Computed values

| Compound | Symmetry | Theory | Result |
|---|---|---|---|
| K3ThU2O9 | P3m1 | r2SCAN+U | average K Bader charge 0.86 e; average Th Bader charge 2.75 e; average U Bader charge 2.93 e; average O Bader charge -1.24 e |
| Ca2InN | Cmcm | r²SCAN | ε″ (interband, 3 eV) 11; ε″ (interband, 5 eV) 3.9 |
| AgPaSiO5 | C2/c | r²SCAN | EFG Vzz (Ag) -12.8 ×10²¹ V/m²; EFG asymmetry parameter η at the Ag site 0.73; EFG Vzz (Pa) 23.5 ×10²¹ V/m²; EFG asymmetry parameter η at the Pa site 0.27; EFG Vzz (Si) 0.68 ×10²¹ V/m²; EFG asymmetry parameter η at the Si site 0.94 |
| PtZnGa | P42/mmc | r²SCAN | ΔHf -0.54 eV per atom |
| pyrochlore yttrium hafnate | - | r²SCAN | bulk modulus B 182 GPa |
| HfZrPt | P4/mmm | r²SCAN | plasma energy ħω_p 4.99 eV; rms electron group velocity at EF 6.38 ×10⁵ m/s; product of electrical resistivity ρ and carrier mean free path λ 12.9 ×10⁻¹⁶ Ω m²; lowest plasma frequency ωp 4.46 eV; maximum plasma energy ħω_p 5.23 eV; ρλ along the most favorable axis 11.8 ×10⁻¹⁶ Ω m² |
| Sr2Hf3S8 | C2/m | r2SCAN+rVV10 | elastic constant C46 4.0 GPa |
| C8H7Br2NO | P21/c | r2SCAN+rVV10 | unsigned quadrupole coupling constant (QCC) of N 3.40 MHz; highest-frequency N NQR line 2.94 MHz |